According to r²SCAN, iron cobalt germanide (FeCoGe2) [Pm-3m] has a volume per atom of 12.2 Å³/atom. At the PBEsol+DMFT at 600 K with a fixed double counting, paramagnetic level, ScCo2Tl intermetallic [Pmma] (double counting: fixed, kelvin: 600) shows a DMFT-calculated electronic gap of the paramagnet of 0.0 eV, a DMFT mass enhancement of 1.90, a linear specific-heat coefficient γ (DMFT, per f.u.) of 31.2 mJ/(mol K²), a largest long-lived local moment along one axis in paramagnetic DMFT of 0.70 μ_B and a maximum DMFT instantaneous local moment √⟨m_z²⟩ of 1.56 μ_B. At the r²SCAN level, Au2RuMoO6 [P1] shows a density of 8.54 g cm⁻³, an energy relative to competing phases of 56 meV/atom, an energy of cohesion of 4.74 eV per atom and an electronic DOS g(E_F) of 0.21 per eV per atom. At the r²SCAN+U, by a search for non-collinear orders level, YCu3InTc3O12 [R-3] shows a net magnetisation with non-collinear spins allowed of 3.71 μB per formula unit. According to r²SCAN, LiNi8Si2 [Immm] has an incompressibility of 186 GPa. According to r²SCAN, palladium boride (Pd6B) [P-3m1] (spin-paired calculation) has a volume per atom of 14.2 Å³/atom. At the r²SCAN level, cupric oxide [P4/mbm] (remark: the magnetic order is undecided) shows a net magnetization of 0.24 μ_B/atom. Experimentally, KCuCl3 (P21/c) has a formation enthalpy of -667 kJ/mol (single crystal, 298.15 K). According to r²SCAN+U, potassium copper trichloride [P42/mbc] has an E_f of -1.33 eV per atom. At the r²SCAN level, lithium niobium oxide (Li2Nb3O3) [Cm] shows an E_f of -1.86 eV per atom. At the PBEsol+DMFT at 600 K, paramagnetic level, barium ruthenium niobium oxide (Ba2RuNbO6) [I41/amd] (double counting: following, bands: pbesol, kelvin: 600) shows a DMFT-calculated electronic gap of the paramagnet of 0.0 eV, a DMFT mass enhancement of 1.96, a linear specific-heat coefficient γ (DMFT, per f.u.) of 16.4 mJ/(mol K²), a largest long-lived local moment along one axis in paramagnetic DMFT of 0.59 μ_B and a maximum DMFT instantaneous local moment √⟨m_z²⟩ of 1.39 μ_B. According to r²SCAN, calcium tin oxide (Ca3SnO5) [P21/c] (spin-paired calculation) has a density of 4.38 g cm⁻³ and an energy of cohesion of 5.41 eV per atom. At the r²SCAN+rVV10 level, zinc tin oxide (Zn4SnO5) [Pm] shows a density of 6.14 g cm⁻³, an energy relative to competing phases of 33 meV/atom, an energy of cohesion of 4.04 eV per atom and an electronic DOS g(E_F) of 0.04 per eV per atom. According to r²SCAN+rVV10, FeGeS2 [C222] has a largest site-resolved magnetic moment of 3.17 μ_B, a saturation magnetic polarisation J_s of 0.00 T and a FM stabilisation energy against the most favourable competing order of -214 meV per magnetic atom. At the r²SCAN+rVV10 level, NiSi2Se5F [P1] shows a volume per atom of 24.0 Å³/atom. According to HSE06, FeV(BO3)2 [R-3] has a net magnetization of 0.30 μ_B/atom. According to r²SCAN+U, bismuth nickel oxide (Bi12NiO20) [C2] has a density of 9.08 g cm⁻³ and an energy relative to competing phases of 45 meV/atom. At the r²SCAN+rVV10 level, mercury tin arsenide (HgSn2As2) [P-3m1] shows an E_f of 0.01 eV per atom. At the r²SCAN+rVV10 level, Sn2SiO4 [P42/mbc] shows a density of 5.82 g cm⁻³, an energy relative to competing phases of 145 meV/atom and an energy of cohesion of 5.31 eV per atom. At the HSE06+D3 level, BeTe4SeO10F4 [Pm] shows a calculated band-gap energy of 5.00 eV. According to r²SCAN, the (112) surface of MnRhB [Pnma] has a work function φ of 4.57 eV. According to r²SCAN, Mn3CTe [P-4m2] has an E_f of -0.07 eV per atom. At the HSE06 level, MnAlZrO5 [P21/c] shows an E_f of -2.87 eV per atom. At the r²SCAN level, the (100) face of silver gallium sulfide [P2/m] shows an ionisation energy of 5.37 eV. According to r²SCAN+U+rVV10, iron niobium oxide (FeNb2O7) [P2/c] has a volume per atom of 11.2 Å³/atom.